{"formula": "strontium zirconium iron germanide SrZrFe4Ge4", "sg": "C2/m, no. 12", "xc": "MACE-MPA-0 (machine-learned potential)", "remark": "doubtful: it relaxed to a cell whose proportions differ from the given one's by over 8%", "lowest ω_opt(Γ) (< 0 if imaginary) [cm⁻¹]": 60.56}
{"formula": "La2Rh3Hg intermetallic", "sg": "R-3m, no. 166", "xc": "PBEsol", "lowest ω_opt(Γ) (< 0 if imaginary) [cm⁻¹]": 37.67}